Calculated properties

hexagonal Hf2V3Fe (space group No. 194)
functional: DFT-PBEsol
lowest optical-branch frequency at the BZ center (negative for an imaginary mode): 77.19 cm^-1

monoclinic Rb2TaF2Br4 (space group No. 12)
functional: DFT-PBEsol
lowest optical-branch frequency at the BZ center (negative for an imaginary mode): 19.82 cm^-1